The (010) facet of BaSi (barium silicide) (space group Pnma) (8.1 Å slab) was studied in DFT-PBEsol, where its work function equals 2.6 eV. The (10-10) facet of Sc$_3$NiGa$_3$Ge$_2$ (scandium nickel gallium germanide) (space group P-62m) (11.4 Å slab) was studied in DFT-HSE06, where its work function equals 3.6 eV. An isolated sheet of TaMoS$_2$Se$_2$ (space group Pmc2$_1$) (number of layers: 1) was studied in r²SCAN+D3(BJ) (remark: doubtful), where its work function equals 5.9 eV. The (11-20) surface of LaCu2P2 (space group P-3m1) (7.9 Å film) was studied in DFT-r2SCAN, where its work function equals 3.9 eV. A (001) film of NbGe (about 10 Å thick) was studied in MS-PBEl, where its work function equals 3.9 eV. The (101) facet of Ba$_4$SnP (barium tin phosphide) (space group P4/mmm) (4.6 Å slab) was studied in DFT-r2SCAN, where its work function equals 1.9 eV. Within HISS, a slab model of the (100) surface of intermetallic Ru$_5$Rh (t$_{film}$ ≈ 12 Å, surface ∥ parent {10-11}_hex, Ni replacing the outermost Ru) is found to have a work function of 4.8 eV. Within OFR2, the (001) facet of CuTeSe (space group P2$_1$3) (12.6 Å slab) is found to have a work function of 4.8 eV. Within DFT-r2SCAN, a (11-20) film of BaYZn2Ge2 (about 8 Å thick (on the ordered crystal's own axes), with Hg for the outermost Zn) is found to have a work function of 3.9 eV. Within DFT-r2SCAN, the (10-10) facet of intermetallic Ti$_2$TaZn$_6$ (space group P6/mmm) (12.6 Å slab) is found to have a work function of 4.7 eV. The (100) facet of intermetallic Ti$_5$Sn (space group Cmmm) (4.0 Å slab) was studied in SOGGA, where its work function equals 3.8 eV. The (100) facet of intermetallic MgGa$_2$Al$_2$ (space group I4/mmm) (10.3 Å slab) was studied in DFT-r2SCAN, where its work function equals 4.4 eV.